First-principles data

We ran DFT (r2SCAN) on Li2HfN2 in P-3m1 and found that its E_coh with spin-orbit coupling is 5.11 eV/atom. When Ti6Ru5Ir in Immm is calculated with DFT (r2SCAN), the N(EF) with SOC is 0.24 per eV per atom and the E_coh with spin-orbit coupling is 6.26 eV/atom. We ran r²SCAN+rVV10 on Cu3SbTe4 in I-42m and found that its free-carrier plasma energy without interband screening is 2.11 eV, its minimum principal-axis bare plasma energy ħω_p,min is 1.85 eV, its lowest plasmon energy is 15.97 eV, its opaque-surface solar absorptance α_sol is 62 %, its daylight transmittance of a 10 nm film is 36 % and its bandwidth of hyperbolic dispersion is 0.00 eV. When C₂SiTi₄ in Cmcm, #63 is calculated with DFT (r2SCAN), the Ti 3d PDOS at EF (states/eV/Ti atom) is 0.65, the Si 3p PDOS at EF (states/eV/Si atom) is 0.12 and the C 2p PDOS at EF (states/eV/C atom) is 0.067.